First-principles data

Calculations on corundum-type V2O3 in R-3c (+2.4% uniaxial strain along [0001]) with r2SCAN+rVV10 yield a DOS near EF (about ±0.2 eV) of 0.498 states/eV per atom, a spin polarization near EF of 100 % and a max. atomic spin moment ms of 1.659 Bohr magnetons. In experiments on unstrained V2O3 (R-3c), the ordered moment is 1.2 μB (for V).
Calculations on CV2 in P-3m1, no. 164 (uniaxially strained by +1% along [0001]) with DFT-r2SCAN (remark: without LO-TO splitting) yield a highest optical phonon frequency at Γ of 681 cm⁻¹.
Calculations on Cd2SrS3 in Immm, no. 71 with PET-MAD-S 1.6 (machine-learned potential) yield a formation enthalpy of -1.30 eV/atom.
Calculations on Cs4TlI5 in I4 with r2SCAN+SOC (remark: doubtful) yield a harmonic mean of the directional hole effective masses of 3.144 m0.
With optB88-vdW, we obtain for BaPtInSn2 in Imm2 a DOS near EF (about ±0.2 eV) of 0.441 states/eV per atom.
With DFT-PBEsol, we obtain for Rh2CuV in Fm-3m a V/N of 12.8 Å³ per atom.
Calculations on In4GaP3As2 in R3m, no. 160 (uniaxially strained by -1.5% along [11-20]) with MACE-MPA-0 (machine-learned potential) yield an elastic strain energy of 1.338 meV atom⁻¹ and a σ (uniaxial, tension positive) of -1.072 GPa.
Calculations on NiPt2Co in P4/mmm, no. 123 with DFT-HSE06 yield a net magnetic moment μ of 1.08 Bohr magnetons per atom.
With DFT-HSE06, we obtain for CdHg2Zn2Se5 in R3m, no. 160 a calculated energy band gap of 0.68 eV.
With DFT (LDA), we obtain for Zr2CN4 in P-3m1 an incompressibility of 182 GPa.
With DFT-PBEsol, we obtain for C49 hafnium disilicide ((010) in-plane biaxial strain of +0.5%) (remark: without LO-TO splitting) a highest optical phonon frequency at Γ of 438 cm⁻¹.
Calculations on La2Au in P-3m1, no. 164 with PET-OMat-S (machine-learned potential) yield a C44 of 18.35 GPa, a νH of 0.356, a polycrystalline longitudinal sound velocity of 2.473 km s⁻¹, a transverse elastic wave velocity in the polycrystal of 1.170 km s⁻¹ and a θD from elastic constants of 121.8 K.